With r2SCAN+SOC, we obtain for tin on the germanium site in Ni2Ge (P63/mmc) (1 in 12) an energy of substitution of 0.60 eV.